Simulation summary

HSE06 predicts that RbPbF3 (space group No. 161) has a net magnetic moment of 0.00 μB per atom.
r²SCAN+U gives Fe3Cr3O8 (space group No. 111) (remark: the magnetic order is undecided) a net magnetic moment of 0.43 μB per atom.